formula & functional & nearest-neighbour distance from adsorbate Ru to surface Ru [angstrom] & minimum bond length from adsorbed-species carbon to surface ruthenium [angstrom] & minimum bond length from adsorbed-species hydrogen to surface ruthenium [angstrom] & length of the longest C-C bond within the adsorbed species [angstrom] & longest intra-adsorbate Ru-C bond length [angstrom] & Ru–H bond length in the adsorbate [angstrom] \\
\hline
Ru(EtCp)2 adsorbed on Ru(10-15) & rev-vdW-DF2 & 2.68 & 2.11 & 1.89 & 1.53 & 2.32 & 1.89 \\